First-principles data

Task: estimate the ωB97M-V//ωB97X-D3(BJ) result for the gas-phase dissociative ionization e⁻ + B(OiPr) → B⁺ + OiPr + 2 e⁻ (remark: not checked against measurements).
Answer: thermochemical threshold energy at 0 K 14.65 eV

Q: What does B2GP-PLYP-D3(BJ)//ωB97X-D3(BJ) give for gaseous AlCl2(dmae) (name: dichloro(2-dimethylaminoethoxo)aluminium) (remark: not checked against measurements; the ion is at best metastable)?
A: The anion vertical detachment energy is 1.46 eV.

Q: What does detailed balance with unit sticking on r²SCAN+rVV10//rev-vdW-DF2 give for C₂H₂ adsorbed on the Si-terminated NbSi₂(101̄2) surface (remark: the same calculation in rev-vdW-DF2 missed its lab check on binding energies)?
A: The log10 of the desorption rate constant in s⁻¹ (200 °C) is -13.6, the log10 of the desorption rate constant in s⁻¹ (300 °C) is -8.3 and the log10 of the desorption rate constant in s⁻¹ (400 °C) is -4.5.

Task: estimate the rev-vdW-DF2//r²SCAN+rVV10 result for the reaction Si-H* + BuSH → Si-SBu* + H2 (BuSH = butanethiol) on Si(100)-(2×1), with one H on each dimer atom (1.18 nm² cell) (remark: r2SCAN+rVV10 missed its lab check on barriers).
Answer: activation barrier (from the adsorbed state) 1.57 eV and transition-state energy (relative to the separated reactants) 1.19 eV

Q: What does DLPNO-CCSD(T)/CBS//B3LYP-D4 plus ωB97M-V/SMD solvation with no outer waters give for the substitution step from [B(OH)₃] + H₄SiO₄ to [B(H₃SiO₄)(OH)₂] + H₂O in water (ligand, in any protonation state: silicate) (remark: not checked against measurements, and ωB97M-V/SMD's mean absolute error on binding constants is 8.1 log units)?
A: The log10 of the equilibrium constant at 25 °C is -1.4.

Q: What does r²SCAN+rVV10 give for SiMe3(OH) adsorbed on TiN(111), with a full layer of NH in the places of the next N (coverage 1.08 per nm², intact) (remark: an idealized termination)?
A: The net Bader charge on the adsorbate is -0.02 e and the work function change on adsorption is 0.34 eV.

Task: estimate the rev-vdW-DF2//r²SCAN+rVV10 result for the reaction O-H* + HfCpCl3 → O-HfCl3* + CpH (HfCpCl3 = trichloro(cyclopentadienyl)hafnium) on Cu native-oxide surrogate, Cu₂O(100) with 5.6 bridging OH per square nanometer (1.43 nm² cell) (remark: r2SCAN+rVV10 missed its lab check on barriers; includes a rearrangement of the surface).
Answer: activation barrier (from the adsorbed state) 1.00 eV

Q: What does scalar-relativistic MP2 give for an isolated pair of neutral N and Ti atoms (lowest electronic state found, head-on collision, by centre-of-mass energy) (remark: not checked against measurements)?
A: The distance of closest approach (at 1000 eV) is 0.3445 Å and the distance of closest approach (at 3000 eV) is 0.2117 Å.